rutile GeO2, substitutional cadmium on the germanium site, charge 0, spin 1, about D2h symmetry, nucleus: Ge with 6 O at 1.84 to 1.91 Å, 3.48 Å from the atom with the most spin, mean of 4 alike by HSE06 → CQ(⁷³Ge) 25.3 MHz, quadrupole asymmetry parameter 0.42, spin density integrated over the atom's Voronoi cell -0.001 electrons, s-orbital spin population in the atom's PAW sphere -0.002 electrons, l = 1 component of the spin population in the atom's PAW sphere -0.001 electrons, atomic d spin population ρd (PAW sphere) 0.002 electrons